Calculated properties

[HSE06] CsAu2Sb [P6_222]: magnetization M = 0.00 Bohr magnetons per atom